Simulation summary

1. Si (silicon) in P6$_3$/mmc, #194, cleavage on the (0001) plane, hexagonal-diamond structure, cut between atomic planes 2.37 Å apart, reconstructed in a cell of 3.83 × 6.63 Å: DFT-r2SCAN (remark: not checked against measurements; may depend on the slab's thickness) relaxed work of separation W$_{sep}$ for the lowest-energy structure found with r2SCAN (both surfaces combined) 2.95 J m⁻²
2. ZrB$_2$ (zirconium diboride) in P6/mmm, #191, cleavage on the (10-10) plane, AlB2-type structure, with a stepped cut in a cell of 3.17 × 7.10 Å: DFT-r2SCAN (remark: not checked against measurements; r2SCAN probably overstates the clean faces' magnetism) relaxed work of separation W$_{sep}$ for the lowest-energy structure found with r2SCAN (both surfaces combined) 7.34 J m⁻²